Simulation summary

DFT (r2SCAN) gives an extra Co atom in amorphous Nb2O5 (charge 0, mean over cells) (remark: a learned potential made the glass; charge or spin leaves the guest in some cells) a Co Bader charge, initial configuration of migration of 0.93 e, a net magnetic moment (spin) before the hop of 1 μB, a first-neighbor distance of Co at the starting point of the migration path of 1.97 Å and an E_strain of the glass (initial state of migration) of 1.16 eV.
DFT (r2SCAN) gives Co at the Al position (Co_Al) in Mo3Al in Pm-3n a Bader charge on Co of -0.37 e, a local magnetic moment on Co of 1.76 μB, a relaxation volume of -1.9 Å³ and a nearest Co–Mo separation of 2.73 Å.
r²SCAN on r²SCAN+rVV10 geometries gives a Co atom (in C5H5Co; bonded to 5 C, and to 4 W of the surface) of the adsorbed product of the step CoCp2 → Co(C5H5)* + C5H5* on W(110) (clean surface) (adsorbed at an areal density of 0.88/nm²) (remark: the product may have lower forms) an atoms-in-molecules (AIM) charge on Co in the ground state of -0.18 e, a Co Bader charge (core-hole state, incl. hole charge) of -0.17 e and a Bader electron gain ΔN of the adsorbate in response to core ionization (overestimates the transferred charge) of 0.95.
DFT (r2SCAN) predicts that vacancy-mediated Co diffusion in ZrC in Fm-3m (substitutional on the C site, paired with V_C) has a Bader charge on Co at the saddle point of -0.99 e, a magnetic moment of Co at the transition state of 0.11 μB, a saddle-point relaxation volume of 16.0 Å³, a nearest cobalt-carbon distance at the transition state of 1.86 Å and a nearest cobalt-zirconium distance at the transition state of 2.38 Å.
r²SCAN on r²SCAN+rVV10 geometries gives a Co atom (bonded to H and 4 C, and to 3 Rh of the surface) of intact adsorbed CoCp2 on Rh(111) (clean surface) (adsorbed at an areal density of 1.01/nm²) (remark: partly dissociated, with a bond stretched by over 18%; includes a rearrangement of the slab) an atoms-in-molecules (AIM) charge on Co in the ground state of 0.60 e and a m_spin at the Co site (ground state) of -1.78 μB.
r²SCAN on r²SCAN+rVV10 geometries gives a surface Co atom (bonded to 9 Co, and to 2 C and Ru of the adsorbate; 0.1 Å above the adsorbate-free surface's top heavy atom) beside intact adsorbed (benzene)(1,3-cyclohexadiene)ruthenium on Co(0001) (clean surface) (adsorbed at an areal density of 1.19/nm²) (remark: partly dissociated, with a bond stretched by over 18%) an atoms-in-molecules (AIM) charge on Co in the ground state of 0.12 e, a Co Bader charge (core-hole state, incl. hole charge) of 0.03 e, a m_spin at the Co site (ground state) of 1.40 μB and an on-site spin magnetic moment μs of Co (XPS final state, with core hole) of 0.26 μB.
DFT (r2SCAN) gives vacancy-mediated Co diffusion in RhAl in Pm-3m (substitutional on the Al site, paired with V_Al) a Bader charge of Co in the lowest-energy configuration of 0.43 e, a magnetic moment of the cobalt atom in the minimum-energy configuration of 2.08 μB, a ground-state relaxation volume of -6.3 Å³, a closest Co-Rh contact in the lowest-energy structure of 2.59 Å and a closest Co-Al contact in the lowest-energy structure of 2.94 Å.